Computed values

crystal; symmetry; functional; result
Rh2O3(III)-type In2O3; -; r2SCAN + SOC; "spin splitting of the valence band 0.00 meV; spin-splitting parameter α of the valence band 0.00 eV Å; spin-splitting energy ΔE (CB) 0.00 meV; conduction-band spin-splitting coefficient α 0.00 eV Å"
LaY15O24; C2; r2SCAN + SOC; "spin splitting of the valence band 10 meV; spin-splitting energy ΔE (CB) 0.00 meV"
CH3O3PPb; R-3, no. 148; r2SCAN + SOC; "spin splitting of the valence band 0.00 meV; spin-splitting parameter α of the valence band 0.00 eV Å; spin-splitting energy ΔE (CB) 0.00 meV; conduction-band spin-splitting coefficient α 0.00 eV Å"
RbTlSnBr4; I4mm; r2SCAN + SOC; "spin splitting of the valence band 0.00 meV; spin-splitting energy ΔE (CB) 10 meV; conduction-band spin-splitting coefficient α 0.45 eV Å"
CaBeZr2N4; Cmcm; r2SCAN + SOC; "spin splitting of the valence band 0.00 meV; spin-splitting parameter α of the valence band 0.00 eV Å; spin-splitting energy ΔE (CB) 0.00 meV; conduction-band spin-splitting coefficient α 0.00 eV Å"
Bi2Tl3Cl9; P321, no. 150; r2SCAN + SOC; "spin splitting of the valence band 0.00 meV; spin-splitting energy ΔE (CB) 19 meV; conduction-band spin-splitting coefficient α 0.29 eV Å"
AlAgGe2O6; C2/c, no. 15; r2SCAN + SOC; "spin splitting of the valence band 0.00 meV; spin-splitting parameter α of the valence band 0.00 eV Å; spin-splitting energy ΔE (CB) 0.00 meV; conduction-band spin-splitting coefficient α 0.00 eV Å"
C13H13F2IN2; P-1, no. 2; r2SCAN + SOC; "spin splitting of the valence band 0.00 meV; spin-splitting parameter α of the valence band 0.00 eV Å; spin-splitting energy ΔE (CB) 0.00 meV; conduction-band spin-splitting coefficient α 0.00 eV Å"
Sr5Zr3F22; P21212; r2SCAN + SOC; "spin splitting of the valence band 0.00 meV; spin-splitting energy ΔE (CB) 0.00 meV"
YBiO4; I41/a; r2SCAN + SOC; "spin splitting of the valence band 0.00 meV; spin-splitting parameter α of the valence band 0.00 eV Å; spin-splitting energy ΔE (CB) 0.00 meV; conduction-band spin-splitting coefficient α 0.00 eV Å"
PdCs2TeS; Imm2, no. 44; r2SCAN + SOC; "spin splitting of the valence band 23 meV; spin-splitting parameter α of the valence band 0.25 eV Å; spin-splitting energy ΔE (CB) 110 meV"
ZnSb2O9P2; P212121, no. 19; r2SCAN + SOC; "spin splitting of the valence band 4 meV; spin-splitting energy ΔE (CB) 0.00 meV"
TaRb3Cl2F6; C2/m, no. 12; r2SCAN + SOC; "spin splitting of the valence band 0.00 meV; spin-splitting parameter α of the valence band 0.00 eV Å; conduction-band spin-orbit splitting Δ_SO 0.47 eV; spin-splitting energy ΔE (CB) 0.00 meV; conduction-band spin-splitting coefficient α 0.00 eV Å"
MoY2O6; P42/mnm, no. 136; r2SCAN + SOC; "spin splitting of the valence band 0.00 meV; spin-splitting parameter α of the valence band 0.00 eV Å; spin-splitting energy ΔE (CB) 0.00 meV; conduction-band spin-splitting coefficient α 0.00 eV Å"
K3Sb; P63/mmc; r2SCAN + SOC; "spin splitting of the valence band 0.00 meV; spin-splitting parameter α of the valence band 0.00 eV Å; spin-splitting energy ΔE (CB) 0.00 meV; conduction-band spin-splitting coefficient α 0.00 eV Å"
CsGeAt3; R3m, no. 160; r2SCAN + SOC; "spin splitting of the valence band 28 meV; spin-splitting parameter α of the valence band 0.68 eV Å; spin-splitting energy ΔE (CB) 67 meV"